- V2TiSi2C5 (space group P3m1), in the W2TiSi2C5 lattice: MS1 net magnetic moment μ 0.07 μ_B/atom